atomic F on OH/H2O-covered GaN(0001) (OH on 75% and H2O on 25% of top Ga atoms), at an adsorbate coverage of 0.95 per square nanometre by r²SCAN+rVV10 (remark: the slab has an unscreened polarization field; the surface is metastable, as it has a lower form; a bond of the surface opens) -> shortest F(adsorbate)-Ga(surface) bond length 1.88 angstrom, shortest H···F hydrogen-bond distance (surface O-H donor) 1.96 angstrom
F adatom on clean GaP(110), at an adsorbate coverage of 0.80 per square nanometre by r²SCAN+rVV10 -> shortest F(adsorbate)-Ga(surface) bond length 1.77 angstrom